DFT results

formula; system; theory; remark; stable charge with the Fermi level at the VBM of Si0.75Ge0.25 [e]; stable charge with the Fermi level at the CBM of Si0.75Ge0.25 [e]
Ti on Si's site near the interface of HfO2/SiO2 on Si0.75Ge0.25(001) strained to Si; 3.2 Å into the Si0.75Ge0.25 from interface 1, the upper (001) face of Si0.75Ge0.25 against SiO2; r²SCAN; "one site in one model; shallow levels aren't counted"; 0.00; -1
regular Si-Si bond with added F near the interface of SiO2 on Si0.75Ge0.25(001) strained to Si; 1.6 Å from interface 1 on the Si0.75Ge0.25 side; HISS; "one site in one model; shallow levels aren't counted; its depth differs with its charge"; 1; -1